Within r²SCAN+rVV10, the (201) surface of Rb6PdGe4Cl24 (C2/m) is found to have an E_surf of 0.15 J m-2.
Within r²SCAN, the (001) surface of CsRb2Hf3Ge3TaO16 (Cm) is found to have an E_surf of 0.66 J m-2.
Within r²SCAN+rVV10, the (213̄1) face of Zr₃W₃Sb₄Te₁₀ (R3m, #160) (remark: may be polar) is found to have an E_surf of 0.93 J m-2.
Within r²SCAN, the (001) face of Ta₆O (C2/c, #15) is found to have an E_surf of 2.23 J m-2.
Within r²SCAN, the (112) face of ScGaAl₂O₆ (Pna2₁, #33) is found to have an E_surf of 1.48 J m-2.
Within r²SCAN+U, the (001) face of MgFeRhO₄ (Imma, #74) is found to have an E_surf of 1.68 J m-2.
The (101) face of CaCu₂Ga (Pna2₁, #33) was studied in r²SCAN, where its E_surf equals 1.09 J m-2.
The (112̄3) face of Ti₆Ru₆AsP₅ (P6̄2m, #189) was studied in r²SCAN+rVV10, where its E_surf equals 2.21 J m-2.
Within r²SCAN+rVV10, the (10-1) surface of CdGa3SnP5 (P1) is found to have an E_surf of 1.07 J m-2.
The (111) face of PbSn₂O₆ (P2₁/c, #14) was studied in r²SCAN, where its E_surf equals 1.26 J m-2.
Within r²SCAN, the (110) surface of Cs2RbHf3Ge3SbO16 (Cm) (remark: may be polar) is found to have an E_surf of 0.86 J m-2.
Within r²SCAN, the (100) face of ScFePt₂ (P4/mmm, #123) is found to have an E_surf of 2.05 J m-2.
The (0001) face of TlScSe₂ (P6₃/mmc, #194) was studied in r²SCAN, where its E_surf equals 0.19 J m-2.
Within r²SCAN, the (103) face of Hf₂CoRhSb₂ (I4̄2d, #122) (without spin polarization) (remark: may be polar) is found to have an E_surf of 1.93 J m-2.
The (210) face of TiMo₂Ge (Fm3̄m, #225) was studied in GGA-PBEsol, where its E_surf equals 1.82 J m-2.
Within r²SCAN, the (001) face of RhGeTe (Pbca, #61) is found to have an E_surf of 0.74 J m-2.